Computed values

Formula & Symmetry & Case & Method & E$_{vac}$ − E$_F$ [eV] \\
\hline
Fe4Ni3 & P-1 & (02-1) surface & r2SCAN & 4.91 \\